DFT results

HSE06 run on Ta3MoW4 (space group #123) finished: lowest zone-center optical phonon frequency (negative if imaginary) = 59.86 cm-1
HISS run on ordered Al0.25In0.75N (space group #215), fixed ScIn3N4 cell finished: lowest zone-center optical phonon frequency (negative if imaginary) = 134.3 cm-1
rVV10 run on La2Te2S (space group #166) finished: lowest zone-center optical phonon frequency (negative if imaginary) = 41.63 cm-1
PBEsol run on Ti2MoRu (space group #225) finished: lowest zone-center optical phonon frequency (negative if imaginary) = 183.3 cm-1